Simulation summary

crystal; symmetry; system; functional; remark; result
an N vacancy with added F near the interface of Si3N4 on the polar faces of GaN; -; 5.1 Å into the amorphous Si3N4 from interface 1, the Ga face, (0001), of GaN against Si3N4; DFT-HSE06; "one site in one model; includes a wider rearrangement of the stack; not checked against measurements"; "defect passivation energy with a reservoir of F2 molecules and a mid-gap Fermi level in GaN (negative for an exothermic reaction) -3.32 eV; passivation energy ΔE_pass with HF as precursor and 1/2 H2 as by-product (negative = exothermic), E_F at midgap of GaN -0.42 eV"
gaseous SiCl3(SH); -; name: trichloro(sulfanyl)silane; binary-encounter-Bethe (BEB) theory on G0W0 levels//ωB97X-D3(BJ); not checked against measurements; electron energy E_max at peak ionization cross section 67 eV
α-cristobalite SiO2(101) at a hydroxyl coverage of 4.9 nm⁻² (one OH per silanol Si); -; "reaction O-SiHMe2* + H2O → O-SiMe2(OH)* + H2 (co-reactant's ligand exchange; following O-H* + SiH2Me2 → O-SiHMe2* + H2; the grafted Si is bonded to one O of the surface), 1.63 nm² cell"; RPBE//r²SCAN+rVV10; not checked against measurements; "adsorption energy E_ads of the reactant (negative = exothermic) -0.27 eV; E_rxn (non-interacting reactants to non-interacting products) -1.08 eV; net energy change for adsorption plus surface reaction, starting from separated reactants and excluding product desorption -1.08 eV; desorption energy of the gaseous byproduct 0.00 eV"
MgZnSe2; P-4m2; Bi on Zn's site, an ordered alloy; r²SCAN+rVV10 with HSE06 band edges + a polaron self-interaction correction; "spin-orbit coupling matters here, and is left out; the host's gap may be too narrow"; "(1+/0) donor level above the valence band 1.96 eV; (1+/0) donor level below the conduction band 0.98 eV"
CoSi2 growth by thermal ALD from the tetramethylethylenediamine complex Co(tmeda)Cl2 followed by SiH2I2 on a CoSi2(110) surface terminated by both Co and Si; -; doses: 10 Pa for 2 s then 100 Pa for 10 s, with 5 s purges, tmeda: tetramethylethylenediamine; a mean-field microkinetic model on optB88-vdW//rev-vdW-DF2 (worse than guessing on published processes); "this model missed its lab check; growth from the precursor alone may be false; the model has no sink for the precursor's carbon, so any that stays limits growth; some by-products' volatility is assumed; self-limited growth, with solid C favoured"; "net Co GPC at 100 °C 0.23 atoms/nm²; net Si GPC at 100 °C 0.45 atoms/nm²"
initially bare hexagonal La2O3(0001) after adsorption of 11.6 HBr per nm²; -; 1.20 nm² cell; r²SCAN+rVV10; a rebuilt layer, which a real surface needn't reach; "q_Br from Bader charge analysis, averaged over added Br with 3 La in the first coordination shell -0.73 e; mean length of the Br-La bonds formed by added Br with La coordination number 3 3.169 angstrom"
Si; -; defect pair of substitutional gallium and substitutional gold, charge 0, spin 1, about C3v symmetry, nucleus: Ga with 3 Si at 2.39 Å and 1 Au at 2.66 Å, part of the defect, 2.66 Å from the atom with the most spin; DFT-HSE06; "the ground state is unsure; the isotropic part lacks core polarization"; "principal value of A(⁶⁹Ga) closest to zero -23.9 MHz; ⁶⁹Ga principal hyperfine coupling constant (second largest in magnitude) -23.9 MHz; ⁶⁹Ga A-tensor eigenvalue of largest magnitude -29.6 MHz"
a shorted capacitor of tetragonal (P4mm) BaTiO3 (001) on SrO-ended SrRuO3(001) and under Au(001); -; 17 cation planes thick, ending in TiO2, cubic perovskite SrRuO3 and fcc Au strained to fit the film, abrupt single-domain model, polarized away from the top interface, reached by spontaneous reversal from the opposite polarity, at the interface that the polarization points toward; r²SCAN+rVV10; not checked against measurements; "Ti(film)–Sr(electrode) contacts per unit interface area 25.4 per nm²; d_min(Ti_film–Sr_electrode) 3.41 angstrom; mean separation of film Ti and electrode Sr atoms in contact across the interface 3.41 angstrom; Ba(film)–Sr(electrode) contacts per unit interface area 6.4 per nm²; d_min(Ba_film–Sr_electrode) 3.99 angstrom; mean separation of film Ba and electrode Sr atoms in contact across the interface 3.99 angstrom"
Si2H6 adsorbed on bare InP(110); -; coverage 0.68 per nm², intact; RPBE-D3//r²SCAN+rVV10; the same calculation in r2SCAN+rVV10 missed its lab check; adsorption energy E_ads (negative = exothermic) -0.45 eV
F⁻ attack on a GeH2(SiH3)-SiH3 cluster representing SiGe with Ge–Si bond rupture in aqueous medium; -; 1 further explicit water, etchant at 1 mol/L, direct path with no adduct; DLPNO-CCSD(T)/CBS//B3LYP-D4 plus ωB97M-V/SMD solvation; "this method missed its lab check; the change with temperature is unreliable; with so few waters the barrier may be far off; ωB97M-V's barriers for Ge and SiGe are far above those from measured etch rates"; log10 of the pseudo-first-order Eyring rate constant per bond in s⁻¹ at 80 °C and 1 mol/L etchant -10.9
amorphous InGaZnO_x (In/Ga/Zn molar ratio 2/1/3); -; "O atom (bonded to 1 In, 1 Ga and 1 Zn; 2.71 Å from the defect) at interstitial H (charge -1; as H on metal; nearest metals Ga at 1.6 Å, Zn at 1.9 Å, Zn at 3.1 Å, In at 3.2 Å and In at 3.3 Å)"; DFT-r2SCAN; "not checked against measurements; a learned potential made the glass; usually not the lowest form at this charge; includes a lasting rearrangement of the glass; without the cell's charged background, about 0.2 eV higher per unit of positive charge; with the core hole its sign may differ"; "initial-state oxygen 1s core-electron binding energy minus its mean value in the film without defects -0.38 eV; ΔE_B(O 1s, initial state) with respect to the same site in the defect-free cell -0.15 eV"
gas-phase protolysis Ir(CH2CHCHCH2)Cp + N2H4 → Ir(CH2CHCHCH2)(NH2NH) + CpH; -; -; transition-state theory with Eckart tunneling on PW6B95-D3(BJ)//ωB97X-D3(BJ); the same calculation in ωB97M-V missed its lab check on rates; "base-10 logarithm of the limiting high-pressure rate constant k_∞ in cm³ molecule⁻¹ s⁻¹ at 100 °C -36.3; base-10 logarithm of the limiting high-pressure rate constant k_∞ in cm³ molecule⁻¹ s⁻¹ at 200 °C -31.8; base-10 logarithm of the limiting high-pressure rate constant k_∞ in cm³ molecule⁻¹ s⁻¹ at 300 °C -28.8; base-10 logarithm of the limiting high-pressure rate constant k_∞ in cm³ molecule⁻¹ s⁻¹ at 400 °C -26.7"